The etch step (*O)3TiF + HF(g) + H2O(g) → (*O)2TiF2···*OH + H2O(g) (HF adding across the Ti-O back bond, with H2O as the proton's relay; Ti in place of the reacting Si atom) on α-cristobalite SiO₂(101) surface with 4.9 single silanols/nm² (in-plane cell area of 1.63 nm²) was studied in HSE06-D3(BJ)//r²SCAN+rVV10 with a ωB97M-V cluster correction (remark: not checked against measurements; a lower adsorbed state, with the proton already passed, may exist), where its co-adsorption energy of both molecules before reaction (negative if bound) equals -1.43 eV.